Crystal  Space group  System  Functional  Remark  Result
amorphous In-Zn oxide (In:Zn = 1:5)  -  Zn atom (bonded to 4 O; 3.05 Å from the defect) at interstitial H (charge +1; as a hydroxyl; nearest metals Zn at 2.4 Å, Zn at 2.4 Å, Zn at 2.5 Å, Zn at 2.8 Å and Zn at 2.8 Å)  r2SCAN meta-GGA  not checked against measurements; a learned potential made the glass; without the cell's charged background, about 0.2 eV higher per unit of positive charge; with the core hole its sign may differ  initial-state ΔBE(Zn 1s) vs. the Zn mean in the defect-free film 0.19 eV; change in the atom's initial-state Zn 1s binding energy on introducing the defect 0.06 eV
ligand dissociation on Al/Co-terminated CoAl(110) (*Al(N(CH3)2)(Cp) → *Al(Cp) + *N(CH3)2)  -  -  harmonic transition-state theory on rev-vdW-DF2  this method missed its lab check on barriers; an adsorbate's ring lies on the surface, and has nearly left its metal  log10 k_fwd (s⁻¹) at 200 °C 0.6; log10 k_fwd (s⁻¹) at 300 °C 2.9; log10 k_fwd (s⁻¹) at 400 °C 4.5
parallel CdI2-type ZnBr2-on-ZrSe2 bilayer, AbC BcA stacked  -  stacking listed bottom to top, anions in uppercase, layers strained to a common in-plane lattice constant  DFT-LDA  not checked against measurements; rough, as the gap is nearly or fully closed  calculated band gap Eg 0.14 eV
Mo(110) + 0.5 ML O (3-fold hollow, 2×1)  -  one impact of a neutral 50 eV Ar atom, incident at 55° from the normal, on a line that passes 1.28 Å from O 1.1 Å above the top and 1.56 Å from Mo at the top, slab at 0 K, depths below the host's highest atom, negative above it  r2SCAN molecular dynamics  one trajectory, not a mean  change in potential energy ΔU at t = 26.8 fs 5.74 eV; change in potential energy ΔU at t = 31.5 fs 7.16 eV; change in potential energy ΔU at t = 50.7 fs 11.85 eV; change in potential energy ΔU at t = 61.7 fs 16.52 eV; change in potential energy ΔU at t = 80.2 fs 12.31 eV; change in potential energy ΔU at t = 104 fs 13.91 eV
an adatom of Mg on free-standing monolayer 2H-MoSe2  -  -  HSE06 hybrid DFT  not checked against measurements  binding energy of the free neutral atom to the sheet (positive if bound) 0.14 eV
bare anatase-phase TiO2 (101) substrate  -  C atom (bonded to H, N and C; one of 2 alike) of intact adsorbed pyridine, adsorption density 0.86 nm⁻²  r2SCAN+rVV10  -  C–H bond length 1.08 Å; C–N bond length 1.34 Å; C–C bond length 1.39 Å; height above the topmost non-hydrogen atom of the adsorbate-free surface 2.0 Å
Si  -  Sn_Si-N_Si, total spin moment of 0 μB in the +1 charge state and 1 μB in the 0 charge state  DD-r2SCAN  -  E(1+/0) - E_VBM 0.63 eV; E_CBM - E(1+/0) 0.52 eV
cubic RuSi  Pm-3m, #221  point defect Sn_Ru, chemical-potential range limited by precipitation of the pure elements or by vacancies forming spontaneously, without other compounds as competing phases  PBEsol on r2SCAN geometries  not checked against measurements; may not be converged with the cell's size  heat of solution of bulk tin at the Ru-rich limit 5.32 eV; heat of solution of bulk tin at the Si-rich limit 4.40 eV
glassy GeS2  -  reaction S-S + HCl → S-Cl + H-S of one molecule with one S-S bond, at a representative 2.06 Å bond whose attacked S binds 1 S and 1 Ge and whose leaving S binds 1 S and 1 Ge at 100° to the bond  PBE0-D3(BJ) on r2SCAN+rVV10 geometries  the same calculation in r2SCAN+rVV10 missed its lab check on reaction energies; a learned potential made the glass; the molecule splits at another bond first  reaction energy relative to the gas-phase molecule and the pristine glass (negative = exothermic) 0.66 eV
•N≡Ga2Al dangling bond with an added F, near the interface of Si3N4 on polar-face Al0.25Ga0.75N  -  d = 1.1 Å into Al0.25Ga0.75N, interface 2: N-polar Al0.25Ga0.75N(000-1)/Si3N4  r2SCAN meta-GGA  one site in one model; the site was built around H, so may be tight; a lower structure may be missing; not checked against measurements  Eb(F) at constant q = 0 (vs. free F atom, Eb > 0 means bound) 2.55 eV
2H-MoS2  -  point defect C_S, total spin moment of 0 μB in the 0 charge state and 1 μB in the -1 charge state  DD-r2SCAN + one-dimensional multiphonon theory with HSE06 coupling  from an extrapolated curve; other routes probably dominate; such values missed their lab check badly, and real capture can be far faster  direct multiphonon-emission cross section for conduction-band electron capture at room temperature, q = 0 8.4e-21 cm²; direct nonradiative multiphonon hole capture cross section at room temperature, initial charge state -1 1.4e-17 cm²
α-Al2O3(0001) hydroxylated to 15.3 bridging OH/nm²  -  reaction O-H* + Pt(acac)2 → O-Pt(acac)* + Hacac (first ligand exchange), periodic cell with a 1.37 nm² cross section  HSE06-D3(BJ)//r2SCAN+rVV10  -  calculated thin-slab Eg including surface states prior to reaction 5.60 eV; highest occupied orbital energy E_HOMO of the unreacted slab (vacuum level at zero) -6.36 eV; E_LUMO of the slab vs. vacuum (before the step) -0.76 eV; calculated post-reaction bandgap of the thin slab with surface states included and any volatile product desorbed 3.97 eV; highest occupied level of the slab relative to the vacuum level after the reaction and removal of any gaseous product -5.35 eV; position of the reacted slab's lowest empty electronic state relative to E_vac after release of any product gas -1.37 eV